First-principles data

We ran LDA on a (10-10) slab of wurtzite MgO (P6_3mc) (d_slab = 14.3 Å) (remark: doubtful: it includes the strain energy of another functional's geometry) and found that its surface energy is 1.5 J/m². When MgO (Fm-3m) is measured, the mean surface energy is 1 J/m² (298 K).